Computed values

| Crystal | Symmetry | Case | Theory | Result | experiment |
|---|---|---|---|---|---|
| ScInAl2O6 (scandium indium aluminum oxide) | #164 | - | DD-RSH-CAM with spin-orbit coupling | computed DD-RSH-CAM minimum direct gap minus fundamental gap 0.02 eV | - |
| MgZnZrSiN4 | #7 | - | the RPA on the rivals' mixture (on r2SCAN's orbitals) | energy relative to the competing phase assemblage in the random-phase approximation 133 meV/atom | - |
| Cs2RbSc9Hf6N18 | #162 | - | r2SCAN meta-GGA | shear modulus of elasticity 104 GPa; tensile modulus 259 GPa | - |
| NiHf15O32 | P1 | - | G0W0 with the Bethe-Salpeter equation (from r2SCAN) | computed optical band gap (G0W0-BSE) 1.59 eV; computed exciton binding energy included in the optical gap 1.15 eV | - |
| TlScW2O8 (thallium scandium tungsten oxide) | #164 | - | r2SCAN+rVV10 | shear modulus of elasticity 20 GPa; tensile modulus 52 GPa | - |
| Ba2Gd2Co6B6Br | Amm2 | - | r2SCAN meta-GGA | density 7.00 g cm⁻³; signed distance to the hull of all other phases (positive above) 38 meV/atom; E_coh 5.19 eV atom⁻¹; N(E_F) 0.43 per eV per atom | - |
| Li12HgCd5S12 (lithium mercury cadmium sulfide) | #35 | - | DD-r2SCANH with spin-orbit coupling | computed bandgap 3.49 eV | - |
| BeIn15As15Te | Cm | - | HSEsol | atomic volume 27.2 Å³ per atom | - |
| Ba2Sr2Ni8V7SiO32 | #1 | - | r2SCAN+U | bulk modulus K 102 GPa | - |
| Ca3CdO4 (calcium cadmium oxide) | #123 | - | r2SCAN+rVV10 | magnetic moment per atom 0.00 μB per atom | - |
| Ca2Sc2O5 (calcium scandium oxide) | #55 | - | r2SCAN meta-GGA | formation energy -3.56 eV atom⁻¹ | - |
| Al5Cr2V5O18 (aluminum chromium vanadium oxide) | #2 | (010) facet | r2SCAN meta-GGA | γ_surf 1.73 J/m^2 | - |
| CaSc2TeO7 | #63 | - | HSE06 hybrid DFT | computed smallest direct gap 4.06 eV; computed band gap including spin-orbit coupling 3.92 eV | - |
| ruthenium monohydride (RuH) | #225 | - | r2SCAN meta-GGA | magnetic moment per atom 0.00 μB per atom | - |
| manganese tungstate (MnWO4) | #63 | - | r2SCAN+U | maximum on-site magnetic moment 4.20 Bohr magnetons; μ_0M_s 0.00 T; FM stabilisation energy against the most favourable competing order -6 meV per magnetic atom | MnWO4 (P2/c): ordered moment 4.42 μB (for Mn) |
| zincblende boron phosphide(110) slab | #216 | atoms: as cut | r2SCAN+rVV10 | VBM depth below vacuum (semi-local functional) 5.64 eV; electron affinity E_ea calculated with a semilocal XC functional 4.27 eV | - |